Within HSE06 with spin-orbit coupling, Ba10CuB5N12 (Imma) is found to have a calculated band-gap energy of 2.0 eV.
Within r2SCAN meta-GGA, Mn2Fe8Hg3 intermetallic (P-4m2) (remark: the magnetic order is undecided) is found to have a total magnetic moment per atom of 0.0 Bohr magnetons per atom.
The (0001) facet of Hf2Hg intermetallic (P63/mmc) was studied in r2SCAN meta-GGA, where its vacuum work function equals 3.8 eV.
mercury(II) molybdate (HgMoO4) (C2/c) was studied in r²SCAN+D4, where its shear elastic modulus equals 35 GPa and its elastic modulus (E) equals 92 GPa.
Within r2SCAN meta-GGA, the calcium iridium silicide CaIr2Si2 (P4/nmm) is found to have a shear elastic modulus of 56 GPa and an elastic modulus (E) of 150 GPa.
Within r²SCAN+rVV10, the cesium lithium barium arsenide CsLi2Ba4As3 (P-3m1) is found to have a formation energy of -1.0 eV per atom.
The (201) surface of Sc2Hf5Nb3C10 (C2/m) was studied in r2SCAN meta-GGA, where its E_surf equals 2.2 J m⁻².
Within a search for surface states (r²SCAN), antifluorite dimagnesium carbide is found to have a calculated intrusion of empty surface bands into the bulk gap of 0.00 eV, a calculated in-gap extent of occupied surface states above the bulk VBM of 0.04 eV and a calculated part of the energy gap E_g taken up by surface states of 0.04 eV.